[DFT (r2SCAN)] CsRb2PaO4 (C2/m): mean Bader charge (Cs) = 0.81 e, mean Bader charge (Rb) = 0.82 e, mean Bader charge (Pa) = 2.84 e, mean Bader charge (O) = -1.32 e